Relaxed structures from a DFT study of interstitial F at the As core of the 30° Shockley partial in GaAs (F-43m)

They can include metastable forms and reference structures, such as a clean host or a free molecule. Learned potentials proposed many of the starting structures, and made any amorphous part.

The defect in the dipole's cell (As288FGa288, charge +1), relaxed in r2SCAN:
577
Lattice="21.4436 -19.6645 0.9696 20.3312 19.6645 -0.8532 0 0 16.0337" pbc="T T T"
As 12.492 9.418 -0.368
Ga 28.724 10.221 -0.286
As 17.2 6.136 -0.185
As 24.154 6.123 -0.152
Ga 19.523 6.945 -0.151
Ga 26.461 6.935 -0.206
As 19.491 9.397 -0.164
As 26.428 9.387 -0.21
Ga 14.831 10.222 -0.237
Ga 21.809 10.208 -0.159
As 14.856 12.68 -0.208
Ga 24.115 13.475 -0.153
As 21.918 2.852 -0.066
Ga 17.267 3.687 -0.113
Ga 24.224 3.671 -0.095
As 21.806 12.662 -0.124
Ga 17.189 13.49 -0.134
As 24.133 15.93 -0.08
As 17.252 15.944 -0.049
Ga 19.583 16.778 -0.023
As 19.726 -0.415 0.078
Ga 15.213 0.416 0.073
Ga 22.029 0.4 0.052
As 17.562 -3.685 0.227
Ga 19.867 -2.867 0.188
Ga 26.861 -2.855 0.237
As 12.964 -0.446 0.182
Ga 12.985 -2.913 0.311
As 31.643 -3.582 0.393
Ga 10.729 -6.308 0.477
Ga 31.622 -6.061 0.49
As 10.757 -3.895 0.487
As 8.393 -7.009 0.596
Ga 6.094 -2.907 0.713
As 6.125 -0.43 0.837
Ga 34 -2.806 0.858
Ga 3.887 0.441 0.95
As 41.226 -0.423 1.094
Ga 38.935 0.41 1.157
As 4.163 2.89 1.167
Ga 6.488 3.713 1.186
As 34.163 -0.366 1.276
As 6.613 6.165 1.336
Ga 34.489 3.744 1.504
As 34.526 6.186 1.535
Ga 8.948 6.986 1.503
As 11.426 2.82 1.557
Ga 11.327 10.264 1.609
As 32.191 2.993 1.674
As 13.693 6.149 1.704
Ga 29.91 6.993 1.671
As 29.892 9.433 1.694
As 9.569 -0.623 1.769
Ga 13.736 3.705 1.783
Ga 27.683 3.677 1.85
As 27.624 6.133 1.79
Ga 16.03 6.957 1.803
As 16.004 9.409 1.782
As 22.964 9.39 1.841
Ga 18.332 10.218 1.837
Ga 25.273 10.2 1.803
As 25.263 12.653 1.833
As 18.437 2.858 1.915
As 25.385 2.856 1.912
Ga 20.752 3.674 1.924
As 20.683 6.125 1.862
Ga 22.997 6.937 1.853
As 18.342 12.672 1.873
Ga 20.662 13.489 1.891
As 30.043 -0.409 1.955
Ga 25.523 0.404 2.011
As 20.711 15.945 1.974
Ga 23.026 16.775 1.955
As 16.277 -0.414 2.132
As 23.221 -0.419 2.053
Ga 11.731 0.417 2.101
Ga 18.579 0.409 2.081
As 18.727 -16.791 2.205
Ga 21.035 -15.956 2.168
As 21.1 -13.502 2.246
Ga 23.415 -12.679 2.249
As 21.044 -3.685 2.197
Ga 16.409 -2.869 2.232
Ga 23.356 -2.869 2.195
Ga 16.496 -12.673 2.311
As 16.502 -10.223 2.338
As 23.444 -10.224 2.284
Ga 18.808 -9.407 2.291
Ga 25.765 -9.404 2.322
As 18.789 -6.954 2.28
As 25.764 -6.95 2.303
Ga 21.1 -6.137 2.259
As 14.114 -3.696 2.331
As 28.051 -3.675 2.284
Ga 30.373 -2.82 2.32
Ga 14.153 -6.157 2.366
Ga 28.089 -6.129 2.374
Ga 9.552 -3.016 2.417
Ga 32.171 0.653 2.375
As 30.436 -10.221 2.46
Ga 11.877 -9.445 2.469
As 11.861 -7 2.502
As 32.793 -6.928 2.532
Ga 7.234 -6.205 2.614
As 7.247 -3.757 2.665
Ga 7.475 0.401 2.715
Ga 35.136 -6.146 2.754
As 35.191 -3.69 2.841
Ga 37.547 -2.889 2.934
As 2.835 -0.423 2.969
Ga 0.548 0.42 3.031
As 37.791 -0.437 3.143
Ga 35.507 0.365 3.241
As 7.661 2.842 3.167
Ga 9.917 3.761 3.154
As 35.616 2.853 3.458
As 10.14 6.149 3.55
Ga 33.379 6.985 3.56
As 12.493 9.412 3.646
Ga 31.085 3.845 3.688
As 31.05 6.259 3.679
Ga 12.506 6.942 3.678
Ga 28.738 10.22 3.718
As 14.925 2.848 3.834
As 28.843 2.86 3.841
As 17.195 6.131 3.825
Ga 26.468 6.946 3.799
As 19.494 9.397 3.843
As 26.433 9.398 3.797
Ga 14.83 10.227 3.774
Ga 21.813 10.212 3.849
As 14.847 12.686 3.804
As 21.922 2.854 3.936
Ga 17.263 3.679 3.895
Ga 24.225 3.672 3.909
As 24.162 6.125 3.854
Ga 19.521 6.943 3.859
As 21.819 12.669 3.883
Ga 17.181 13.491 3.88
Ga 24.133 13.487 3.855
As 24.185 15.949 3.927
Ga 22.065 0.404 4.047
Ga 28.915 0.38 3.98
As 17.235 15.945 3.972
Ga 19.563 16.775 3.992
As 19.77 -0.418 4.072
As 26.629 -0.42 4.058
Ga 15.061 0.403 4.111
As 22.176 -16.782 4.168
Ga 17.575 -15.966 4.228
Ga 24.498 -15.946 4.172
As 17.579 -3.692 4.229
As 24.53 -3.689 4.222
Ga 19.881 -2.87 4.193
As 12.721 -0.413 4.233
As 17.637 -13.507 4.297
As 24.572 -13.493 4.258
Ga 19.944 -12.683 4.26
Ga 26.896 -12.669 4.305
As 19.962 -10.227 4.292
As 26.942 -10.213 4.341
Ga 22.276 -9.408 4.286
As 15.329 -6.968 4.348
As 22.263 -6.954 4.272
Ga 17.631 -6.145 4.286
Ga 24.582 -6.141 4.293
Ga 12.93 -2.881 4.323
Ga 26.848 -2.863 4.253
As 13.049 -10.244 4.44
Ga 15.348 -9.418 4.353
As 29.295 -6.926 4.405
As 31.659 -3.582 4.398
Ga 29.275 -9.396 4.451
Ga 10.672 -6.15 4.494
Ga 31.628 -6.063 4.498
As 10.632 -3.665 4.511
As 8.384 -6.995 4.604
Ga 6.175 -2.904 4.718
F 10.691 2.67 4.656
As 6.426 -0.432 4.807
Ga 34.04 -2.845 4.852
Ga 4.092 0.415 4.932
Ga 32.257 0.648 4.859
As 41.153 -0.425 5.124
Ga 38.864 0.414 5.199
As 4.242 2.875 5.19
Ga 6.575 3.708 5.234
As 34.381 -0.433 5.272
As 6.624 6.157 5.347
Ga 34.51 3.75 5.482
As 34.533 6.19 5.543
Ga 8.953 6.941 5.547
As 32.228 2.973 5.637
Ga 11.327 10.261 5.623
As 13.687 6.138 5.733
Ga 29.903 7.002 5.709
As 29.889 9.439 5.714
Ga 27.673 3.682 5.827
As 27.618 6.137 5.798
Ga 16.029 6.955 5.813
As 16.004 9.407 5.79
As 22.962 9.387 5.849
Ga 18.334 10.215 5.844
Ga 25.272 10.195 5.813
As 25.257 12.645 5.848
As 30.244 -0.351 5.948
As 18.445 2.857 5.919
As 25.377 2.856 5.92
Ga 13.908 3.701 5.864
Ga 20.759 3.673 5.928
As 20.686 6.125 5.869
Ga 23 6.936 5.857
As 18.346 12.669 5.877
Ga 20.667 13.489 5.894
Ga 23.035 16.781 5.948
Ga 25.485 0.403 6.049
As 20.72 15.944 5.971
As 16.311 -0.427 6.076
As 23.194 -0.422 6.079
Ga 18.604 0.408 6.051
As 18.712 -16.788 6.218
Ga 21.025 -15.954 6.182
As 21.04 -3.686 6.211
Ga 16.413 -2.884 6.223
Ga 23.351 -2.871 6.206
As 21.096 -13.499 6.257
Ga 16.501 -12.669 6.317
Ga 23.411 -12.671 6.263
As 16.502 -10.22 6.35
As 23.444 -10.217 6.293
Ga 18.809 -9.406 6.302
Ga 25.768 -9.399 6.336
As 18.786 -6.953 6.293
As 25.772 -6.942 6.312
Ga 21.097 -6.139 6.271
As 14.12 -3.718 6.3
As 28.074 -3.655 6.288
Ga 30.401 -2.782 6.317
As 11.693 2.643 6.291
Ga 11.876 -9.451 6.443
As 11.864 -7.009 6.443
Ga 14.161 -6.173 6.352
Ga 28.1 -6.114 6.381
Ga 11.722 0.197 6.426
As 30.447 -10.252 6.482
As 32.789 -6.931 6.544
Ga 7.228 -6.22 6.634
Ga 9.525 -3.031 6.642
As 7.224 -3.778 6.716
Ga 35.13 -6.145 6.776
As 35.175 -3.688 6.877
As 2.874 -0.416 6.906
Ga 7.37 0.427 6.936
Ga 37.526 -2.878 6.955
Ga 0.581 0.422 6.986
As 37.706 -0.419 7.198
As 9.528 -0.641 7.29
Ga 35.41 0.443 7.332
As 7.747 2.855 7.256
As 35.598 2.9 7.479
As 10.152 6.109 7.595
Ga 33.371 6.99 7.566
Ga 31.085 3.726 7.673
As 31.069 6.178 7.676
Ga 12.5 6.943 7.716
As 12.495 9.412 7.655
Ga 28.722 10.216 7.731
As 28.814 2.884 7.839
Ga 10.065 3.655 7.766
As 17.205 6.137 7.836
Ga 26.46 6.933 7.811
As 26.426 9.384 7.807
Ga 14.834 10.221 7.785
As 14.856 12.679 7.81
Ga 29.001 0.44 7.912
As 15.013 2.842 7.918
As 21.918 2.852 7.948
Ga 17.321 3.689 7.926
Ga 24.223 3.67 7.919
As 24.153 6.122 7.865
Ga 19.528 6.948 7.867
As 19.494 9.399 7.853
Ga 21.811 10.21 7.859
As 21.808 12.664 7.893
Ga 17.19 13.49 7.883
Ga 24.118 13.477 7.865
As 24.139 15.933 7.939
As 26.7 -0.408 8.034
As 17.253 15.944 7.968
Ga 19.583 16.778 7.994
As 19.73 -0.416 8.091
Ga 15.256 0.391 8.104
Ga 22.032 0.4 8.067
As 22.189 -16.783 8.165
Ga 17.575 -15.96 8.244
Ga 24.513 -15.949 8.171
As 17.564 -3.689 8.241
As 24.54 -3.681 8.227
Ga 19.868 -2.868 8.202
As 17.635 -13.502 8.308
As 24.578 -13.495 8.259
Ga 19.943 -12.681 8.271
Ga 26.904 -12.681 8.327
As 19.964 -10.225 8.301
As 26.944 -10.221 8.349
Ga 22.278 -9.405 8.296
As 22.268 -6.951 8.28
Ga 17.618 -6.144 8.297
Ga 24.587 -6.134 8.3
Ga 26.859 -2.854 8.253
As 13.044 -0.557 8.29
As 13.027 -10.225 8.449
Ga 15.336 -9.418 8.363
As 15.312 -6.965 8.36
As 29.291 -6.93 8.413
As 31.642 -3.584 8.409
Ga 13.013 -3.004 8.358
Ga 29.276 -9.4 8.459
Ga 10.729 -6.325 8.497
Ga 31.621 -6.063 8.509
As 10.758 -3.917 8.512
As 8.39 -7.015 8.614
Ga 6.102 -2.905 8.736
Ga 33.999 -2.807 8.875
As 6.151 -0.426 8.865
Ga 3.907 0.443 8.972
As 41.225 -0.423 9.109
Ga 38.934 0.411 9.172
As 4.216 2.888 9.206
As 34.161 -0.366 9.292
Ga 6.57 3.698 9.267
As 6.63 6.154 9.37
Ga 34.486 3.745 9.519
As 34.524 6.187 9.552
Ga 8.967 6.953 9.567
Ga 11.327 10.263 9.632
As 11.462 2.792 9.736
As 32.188 2.993 9.69
As 13.697 6.137 9.743
Ga 29.909 6.991 9.688
As 29.891 9.43 9.711
As 9.585 -0.64 9.809
Ga 13.773 3.688 9.85
As 27.623 6.132 9.806
Ga 16.03 6.953 9.825
As 16.005 9.406 9.802
Ga 25.274 10.199 9.82
As 25.384 2.856 9.928
Ga 20.77 3.675 9.948
Ga 27.682 3.676 9.866
As 20.686 6.126 9.881
Ga 22.999 6.938 9.87
As 22.964 9.39 9.859
Ga 18.332 10.217 9.855
As 18.342 12.672 9.89
As 25.263 12.651 9.851
Ga 20.662 13.489 9.908
As 30.042 -0.408 9.971
Ga 25.522 0.404 10.027
As 18.462 2.855 9.952
As 20.711 15.944 9.99
Ga 23.026 16.775 9.971
As 23.221 -0.418 10.069
Ga 11.767 0.365 10.145
Ga 18.6 0.405 10.105
As 18.727 -16.79 10.221
Ga 21.035 -15.956 10.185
As 21.043 -3.684 10.214
Ga 23.355 -2.868 10.211
As 16.306 -0.425 10.165
As 21.099 -13.501 10.263
Ga 16.494 -12.671 10.327
Ga 23.415 -12.678 10.27
As 23.443 -10.223 10.301
Ga 18.806 -9.406 10.308
Ga 25.765 -9.405 10.342
As 18.787 -6.953 10.297
As 25.762 -6.95 10.319
Ga 21.098 -6.136 10.276
As 28.05 -3.674 10.299
Ga 16.422 -2.881 10.254
Ga 30.372 -2.819 10.335
As 16.499 -10.222 10.355
Ga 14.165 -6.192 10.393
Ga 28.088 -6.128 10.389
As 14.14 -3.745 10.372
Ga 9.559 -3.03 10.444
Ga 32.169 0.653 10.392
As 30.444 -10.243 10.493
Ga 11.876 -9.452 10.488
As 11.864 -7.011 10.522
As 32.793 -6.929 10.549
Ga 7.234 -6.208 10.633
As 7.25 -3.762 10.688
Ga 35.136 -6.146 10.772
Ga 7.491 0.412 10.761
As 35.19 -3.691 10.857
Ga 37.546 -2.889 10.95
As 2.836 -0.424 10.98
Ga 0.549 0.421 11.044
As 37.789 -0.437 11.157
Ga 35.506 0.365 11.256
As 7.793 2.831 11.251
As 35.612 2.854 11.473
Ga 10.159 3.596 11.629
As 10.161 6.08 11.593
Ga 33.378 6.983 11.578
Ga 31.084 3.844 11.705
As 31.05 6.259 11.696
Ga 12.49 6.941 11.715
As 12.494 9.412 11.663
Ga 28.738 10.218 11.736
As 17.196 6.128 11.846
Ga 26.469 6.946 11.817
As 26.433 9.398 11.814
Ga 14.829 10.226 11.792
As 14.847 12.686 11.821
As 14.944 2.85 11.884
As 28.842 2.86 11.858
Ga 17.271 3.677 11.924
Ga 24.23 3.672 11.93
As 24.163 6.125 11.872
Ga 19.52 6.943 11.877
As 19.493 9.396 11.861
Ga 21.812 10.211 11.867
As 21.818 12.668 11.9
Ga 17.18 13.49 11.897
Ga 24.131 13.485 11.872
As 24.18 15.945 11.943
Ga 28.914 0.38 11.997
As 21.93 2.854 11.961
As 17.233 15.945 11.988
Ga 19.561 16.775 12.007
As 19.778 -0.419 12.099
As 26.628 -0.419 12.075
Ga 15.068 0.404 12.127
Ga 22.072 0.404 12.069
As 22.179 -16.782 12.18
Ga 17.571 -15.964 12.241
Ga 24.503 -15.947 12.186
As 24.529 -3.687 12.238
Ga 19.886 -2.871 12.213
As 17.634 -13.506 12.313
As 24.575 -13.493 12.274
Ga 19.941 -12.681 12.275
Ga 26.903 -12.673 12.333
As 19.96 -10.225 12.308
Ga 22.273 -9.405 12.301
As 22.261 -6.952 12.288
Ga 17.633 -6.148 12.307
Ga 24.58 -6.138 12.308
As 17.585 -3.695 12.254
Ga 12.945 -2.901 12.343
Ga 26.847 -2.861 12.268
As 12.746 -0.448 12.258
As 26.943 -10.214 12.357
Ga 15.351 -9.425 12.378
As 15.334 -6.979 12.38
As 29.294 -6.923 12.419
As 31.659 -3.58 12.414
As 13.05 -10.246 12.46
Ga 29.275 -9.392 12.467
Ga 10.673 -6.154 12.513
Ga 31.627 -6.06 12.513
As 10.641 -3.673 12.533
As 8.385 -6.997 12.622
Ga 6.167 -2.906 12.737
As 6.411 -0.439 12.826
Ga 34.04 -2.844 12.868
Ga 4.084 0.418 12.945
Ga 32.257 0.649 12.875
As 41.151 -0.425 13.135
Ga 38.862 0.414 13.213
As 4.237 2.877 13.2
Ga 6.578 3.688 13.244
As 34.381 -0.432 13.289
As 6.636 6.149 13.362
Ga 34.51 3.749 13.5
Ga 8.971 6.949 13.548
As 34.534 6.189 13.561
Ga 11.324 10.267 13.635
As 11.389 2.779 13.697
As 32.228 2.973 13.654
As 13.678 6.119 13.746
Ga 29.904 7.002 13.727
As 29.89 9.439 13.732
Ga 13.724 3.658 13.838
Ga 27.675 3.682 13.846
As 27.619 6.138 13.815
Ga 16.014 6.942 13.831
As 15.999 9.398 13.806
Ga 25.272 10.196 13.83
As 18.447 2.858 13.944
As 25.38 2.856 13.94
As 20.686 6.125 13.887
Ga 23 6.936 13.875
As 22.963 9.388 13.867
Ga 18.328 10.211 13.861
As 25.258 12.646 13.865
As 18.343 12.666 13.894
Ga 20.663 13.486 13.911
As 30.245 -0.35 13.965
Ga 20.759 3.674 13.95
As 20.715 15.942 13.987
Ga 23.029 16.779 13.962
As 16.307 -0.422 14.101
As 23.197 -0.421 14.1
Ga 18.6 0.408 14.072
Ga 25.487 0.403 14.068
As 18.707 -16.788 14.23
Ga 21.016 -15.953 14.189
As 21.042 -3.687 14.232
Ga 16.414 -2.876 14.243
Ga 23.353 -2.871 14.225
As 21.093 -13.498 14.27
Ga 16.502 -12.671 14.336
Ga 23.408 -12.668 14.274
As 23.442 -10.214 14.307
Ga 18.809 -9.406 14.322
Ga 25.765 -9.394 14.347
As 18.788 -6.954 14.314
As 25.77 -6.938 14.325
Ga 21.098 -6.139 14.29
As 14.122 -3.711 14.329
As 28.073 -3.651 14.303
Ga 30.401 -2.781 14.334
Ga 11.623 0.384 14.317
As 16.504 -10.223 14.373
Ga 14.162 -6.167 14.379
Ga 28.098 -6.109 14.393
As 30.445 -10.244 14.492
Ga 11.877 -9.45 14.463
As 11.866 -7.008 14.463
As 32.789 -6.926 14.559
Ga 7.229 -6.218 14.65
As 7.225 -3.775 14.73
Ga 9.523 -3.012 14.651
Ga 35.131 -6.143 14.791
As 35.176 -3.686 14.893
As 2.862 -0.418 14.917
Ga 7.345 0.436 14.949
Ga 37.527 -2.877 14.972
Ga 0.573 0.421 14.998
As 37.708 -0.419 15.215
As 9.51 -0.612 15.277
Ga 35.412 0.442 15.349
As 7.731 2.863 15.269
As 35.599 2.899 15.496
Ga 10.116 3.629 15.557
As 10.142 6.104 15.593
Ga 33.372 6.99 15.585
Ga 31.088 3.726 15.691
As 31.07 6.179 15.694
Ga 12.481 6.95 15.708
Ga 29.003 0.44 15.93
As 14.951 2.855 15.876
As 28.816 2.884 15.857
As 26.702 -0.408 16.053
As 22.17 -16.783 16.172
Ga 24.485 -15.944 16.165
As 24.541 -3.681 16.245
Ga 17.576 -15.962 16.261
As 17.636 -13.505 16.326
As 24.573 -13.491 16.268
Ga 19.944 -12.682 16.287
Ga 26.901 -12.673 16.321
As 19.967 -10.226 16.318
Ga 22.28 -9.406 16.313
As 22.27 -6.952 16.298
Ga 17.618 -6.141 16.316
Ga 24.589 -6.134 16.316
As 26.94 -10.214 16.358
Ga 15.336 -9.414 16.384
As 15.312 -6.959 16.384
As 29.289 -6.92 16.425
As 13.029 -10.224 16.467
Ga 29.269 -9.386 16.461
